Computed values

compound & case & theory & remark & shortest F–Al bond length between adsorbate and surface [Å] \\
\hline
atomic F adsorbed on Al/Ir-terminated IrAl(110) precovered with 15.6 Al per nm² & 1.02 nm² cell & rev-vdW-DF2 & the surface itself rearranges & 1.68 \\